Calculated properties

## KNa2Cu3P2 [No. 166]
HSE06 hybrid DFT results
calculated bandgap energy: 1.28 eV

## K2PtO2 [Immm]
r2SCAN meta-GGA results
total magnetic moment per atom: 0.00 μB/atom

## Rb2NaSbCl6 [Fm-3m]
r2SCAN+rVV10 results
ΔH_f: -1.80 eV per atom

## FeTiN2 [I41/amd]
r2SCAN meta-GGA results
ΔH_f: -0.98 eV per atom

## Sr3LaMnCrO8 [No. 38]
r2SCAN+U results
volumetric mass density: 5.79 g/cc
formation energy with respect to competing phases: -14 meV per atom

## Li3CoFe2O6 [No. 12]
r2SCAN+U results
volumetric mass density: 4.40 g/cc

## Ca3B2O4F4 [No. 5]
r2SCAN meta-GGA results
total magnetic moment per atom: 0.00 μB/atom

## Rb2FeCl5 [No. 8]
r2SCAN+U+rVV10 results
calculated bandgap energy: 1.39 eV